Calculated properties

According to PBEsol, Mo2Fe3Ni4 (No. 12) has a mean Mo-site bond distance (CN = 12) of 2.533 Å.